## Ti<sub>7</sub>VN<sub>8</sub> (Fm-3m, No. 225)
r²SCAN+rVV10 results
net magnetization: 0.1 μB per atom

## RuNbO<sub>4</sub> (310) (I4<sub>1</sub>md, No. 109)
DFT-r2SCAN results
surface energy: 1.4 J m⁻²

## Bi<sub>3</sub>O<sub>2</sub>Se<sub>3</sub> (I4/mmm, No. 139), neutral missing Bi atom, Bi-rich
r²SCAN+rVV10 results
defect formation energy: 1.9 eV

## VNi<sub>4</sub>Pt<sub>4</sub> (I4/mmm, No. 139)
DFT-r2SCAN results
crystallographic density D<sub>x</sub>: 15.20 g/cc
ΔE vs. competing phases: 5 meV/atom
atomization energy per atom: 5.40 eV/atom
electronic DOS g(E<sub>F</sub>): 0.72 per eV per atom